With r²SCAN+rVV10 on r²SCAN geometries, we obtain for cleavage through a sheet of interstitial B in the (001) plane of MoSi2 (space group I4/mmm) (C11b structure, 2.44 B per nm² or 1 per 4 primitive cells of the plane, neutral cell, cut between atomic planes 1.33 Å apart, with Si outermost on both sides) (remark: not checked against measurements) a change in relaxed work of separation per B atom (bulk-to-surface segregation energy, negative if embrittling) of -2.45 eV, a relaxed (W_sep − W_sep,pure)/W_sep,pure of -17.5 % and a Griffith work of fracture after relaxation (both fracture surfaces together) of 4.52 J/m².